First-principles data

r2SCAN meta-GGA gives the Li–Ca complex (Li_i–Ca_Ga) in GaN (gallium nitride) (net charge 0 e) (remark: such values missed their lab check) an initial-state N 1s binding-energy shift from the perfect crystal (one atom 0.2 Å from the defect's centre) of -0.78 eV, an initial-state N 1s binding-energy shift from the perfect crystal (one atom 3.1 Å from the defect's centre) of 0.17 eV, an initial-state N 1s binding-energy shift from the perfect crystal (mean over 2 atoms 3.2 Å from the defect's centre) of 0.22 eV, an initial-state N 1s binding-energy shift from the perfect crystal (mean over 2 atoms 3.5 Å from the defect's centre, the lower in value of 2 sorts there) of -1.11 eV, an initial-state N 1s binding-energy shift from the perfect crystal (one atom 3.5 Å from the defect's centre, the higher in value of 2 sorts there) of -1.03 eV and an initial-state N 1s binding-energy shift from the perfect crystal (one atom 4.3 Å from the defect's centre) of 0.30 eV.

r2SCAN meta-GGA gives the S–Ge complex (S_N–Ge_Al) in AlN (aluminum nitride) (net charge -2 e) (remark: such values missed their lab check) an initial-state N 1s binding-energy shift from the perfect crystal (one atom 5.0 Å from the defect's centre) of -1.20 eV and an initial-state N 1s binding-energy shift from the perfect crystal (one atom 5.2 Å from the defect's centre) of -1.20 eV.

r2SCAN meta-GGA gives the Si–C complex (Si_B–C_N) in c-BN (net charge 0 e) (remark: such values missed their lab check) an initial-state N 1s binding-energy shift from the perfect crystal (mean over 3 atoms 2.1 Å from the defect's centre) of 0.18 eV, an initial-state N 1s binding-energy shift from the perfect crystal (mean over 5 atoms 2.7 Å from the defect's centre) of -0.10 eV and an initial-state N 1s binding-energy shift from the perfect crystal (mean over 3 atoms 3.2 Å from the defect's centre) of -0.26 eV.